Q: What does PBEsol give for La2AsSb(11-20) surface (P63/mmc) (8.8 Å thick film)?
A: The ionisation energy is 3.28 eV.